According to PBEsol, Zr5MoN (Fd-3m) has a magnetic moment of 0.00 μ_B/atom.
At the AMSET without the carriers' screening of phonons (r2SCAN's bands fitted to HSE06's, with spin-orbit coupling) level, MoLiO2 (P-1) shows an n-type power factor anisotropy at 900 K (AMSET, best-axis peak over worst-axis value at the same doping) of 99.2, a peak n-type thermoelectric power factor S²σ at 900 K along the most favorable axis, from AMSET of 30.0 μW/(cm K²), an electrical conductivity at an electron concentration of 10¹⁹ cm⁻³ and 900 K (AMSET) of 4 S/cm and an electron mobility at n = 10¹⁹ cm⁻³ and 900 K (AMSET) of 2 cm² V⁻¹ s⁻¹.
According to HSE06, Ti3Al2MgO10 (Cm) has a theoretical direct band gap of 4.47 eV.
At the r²SCAN level, the (01-11) surface of Sc4Hf2Tc3Al3 (P-3m1) shows a vacuum work function of 3.57 eV.
According to LDA, V3TiO (P4/nmm) (compare: mixture) has a V0 (LDA) of 11.22 Å³ per atom, a LDA-calculated formation enthalpy ΔHf at 0 K of -1.192 eV per atom and a maximum local magnetic moment (LDA) of 0.00 μ_B.
According to r2SCAN+rVV10, the (10-14) surface of NaSnCl3 (R3c) has a γ_surf of 0.23 J m-2.
According to r²SCAN, InPbCaNaSe4 (Imma) has a B0 of 51 GPa.
At the HSE06 level, BiTmO3 (C2/c) (remark: 4f levels left out) shows a theoretical direct band gap of 4.42 eV and a theoretical band gap including spin-orbit coupling of 4.06 eV.
At the Boltzmann equation in PET-MAD, on a structure that the potential relaxed and DFT didn't level, Be2B2O5 (P21) (temperature: 300) shows an isotropic average of the lattice thermal conductivity κl at 300 K from MLP-based BTE calculations of 81.18 W m⁻¹ K⁻¹, a largest principal value of the lattice thermal conductivity tensor at 300 K (machine learning interatomic potential, phonon BTE) of 106.55 W m⁻¹ K⁻¹, a smallest principal value of the MLIP-based BTE lattice thermal conductivity tensor at 300 K of 66.49 W m⁻¹ K⁻¹, a ratio of largest to smallest principal lattice thermal conductivity at 300 K from the phonon Boltzmann equation with a machine-learnt potential of 1.60, an average isotopically pure lattice thermal conductivity at 300 K (BTE, machine-learning potential) of 82.39 W m⁻¹ K⁻¹ and an average fractional linewidth Γ/ω at T = 300 K from the phonon BTE with an ML potential of 0.29 %.
At the r2SCAN+U, with PBEsol+U's ε∞ level, FeTi2TaO8 (Cmmm) shows a highest Γ-point phonon frequency including LO–TO splitting of 843 cm-1 and a static birefringence Δn(0) of 3.89.
At the r2SCAN+U level, GdMo5O8 (P21/c) shows an average volume per atom of 12.7 Å³ per atom.
According to r²SCAN, FLiBe (Cmcm) (remark: without LO-TO splitting) has a highest Γ-point phonon frequency of 917 cm-1.
At the r2SCAN+rVV10 level, Si4BC4P (R3m) (temperature: 300, grain: 20) shows a max. principal κL (300 K, BTE, r2SCAN) of 365.54 W m⁻¹ K⁻¹, a Tr(κL)/3 of the isotopically pure material at 300 K (BTE, r2SCAN functional) of 360.25 W m⁻¹ K⁻¹, a relative weight of four-phonon processes in the scattering of heat-conducting phonons at 300 K (r2SCAN Boltzmann transport) of 1.3 %, a phonon mean free path at 50% cumulative lattice thermal conductivity at 300 K (BTE, r2SCAN) of 387.9 nm, a lattice contribution to the thermal conductivity along a at 300 K (Boltzmann transport, r2SCAN functional) of 365.54 W m⁻¹ K⁻¹ and a r2SCAN lattice thermal conductivity κL in the b direction at 300 K from the phonon Boltzmann equation of 365.54 W m⁻¹ K⁻¹.
According to HSE06+D3, SnZrO3 (R-3) has a magnetic moment of 0.00 μ_B/atom.
According to HSE06, Cd3HgSe4 (P63mc) has a theoretical direct band gap of 1.12 eV.
According to r²SCAN, a (112) slab of GaIn2Mg5 (I4/mcm) (remark: perhaps lowered by a distortion) has a γ_surf of 0.64 J m-2.
According to Boltzmann equation in the hybrid HSE06, CoAl5(BO3)6 (P321) has a phonon ⟨Γ/ω⟩ at 300 K (HSE06, BTE) of 0.56 %.
According to strained cells' levels (r2SCAN, without spin-orbit coupling), AuNa2As (Cmcm) (temperature: 600, bands: hse06, carriers: electrons, doping: 19) has a conduction-band deformation potential of 1.8 eV.
According to r²SCAN, Mo3KTe3 (P63/m) has a magnetic moment of 0.00 μ_B/atom.
At the an independent-particle absorption spectrum (r2SCAN+U, shifted to HSE06's gap) level, Rh7Cr12AlO48 (R3) (gap: HSE06, wavelength: 589, thickness: 30) shows a theoretical absorption onset relative to the band gap of 0.04 eV, a n at 589 nm of 3.11 and a birefringence at 589 nm of 0.009.
According to a photodiode's simulation (drift-diffusion, with HSE06's gap and AMSET on r2SCAN's bands), orthorhombic calcium stannate (wavelength: 193, thickness: 2000, diameter: 80, bias: 5, gap: HSE06, bands: semilocal) has a PD bandwidth of 4.65 GHz, a photodiode quantum efficiency (QE) at 193 nm of 100 %, a bandwidth-efficiency product of 4.65 GHz and a photocurrent density at saturation of 529.4 A/cm².
According to r2SCAN+U, VNb3O5 (P-1) has a shear modulus of 62 GPa and a Young's modulus (Y) of 155 GPa.
According to r²SCAN, CuPdGe (P-62m) has an avg. imaginary dielectric constant from band-to-band transitions (800–2500 nm) of 28.9, a spectrally averaged (700–1350 nm) volume-normalised absorption of a small nanosphere in water of 5.1 μm² per μm³ and a spectrally averaged (400–700 nm) volume-normalised absorption of a small nanosphere in water of 20.7 μm² per μm³.
At the r²SCAN level, Pd6SiSb2 (P-62m) shows a B0 of 142 GPa.
At the r2SCAN+U level, alpha-vanadyl sulfate (temperature: 300) (remark: without scattering by spins) shows a lattice thermal conductivity along the most conductive direction at 300 K (BTE, r2SCAN+U) of 10.65 W m⁻¹ K⁻¹, an average κL at 300 K without isotope scattering (r2SCAN+U, phonon BTE) of 8.49 W m⁻¹ K⁻¹, a κph,a (300 K, r2SCAN+U BTE) of 10.65 W m⁻¹ K⁻¹, a r2SCAN+U phonon thermal conductivity in the b direction at 300 K from the Boltzmann transport equation of 10.65 W m⁻¹ K⁻¹ and a c-axis lattice thermal conductivity at 300 K from the Boltzmann transport equation with r2SCAN+U of 4.06 W m⁻¹ K⁻¹.
According to r2SCAN+rVV10, TiTaN2 (P63/mmc) has an enthalpy of formation of -1.66 eV per atom.
At the r2SCAN+rVV10 level, tantalum triselenide (P21/m) shows a theoretical electronic band gap of 0.00 eV.
At the r2SCAN with the gap of HSE06, with independent particles level, LiNbO3-type lithium tantalate shows a film extinction coefficient at 193 nm of 1.32 and a real part of the film's complex refractive index at 193 nm of 2.91.
According to r²SCAN, W4GeSi7 (P4mm) has a magnetic moment of 0.00 μ_B/atom.
At the PBEsol level, WTiN2 (P63/mmc) shows a B0 of 337 GPa.
According to r2SCAN+rVV10, arsenic pentaselenide (Cc) has a B0 of 15 GPa.
According to r²SCAN, BiInS3 (Pnma) has a high-frequency dielectric constant of 8.44, a frequency of the lowest-lying optical mode of 24 cm-1, a highest Γ-point phonon frequency including LO–TO splitting of 318 cm-1, a highest principal index of refraction of 3.03 and an average transverse effective charge of indium of 3.69 e.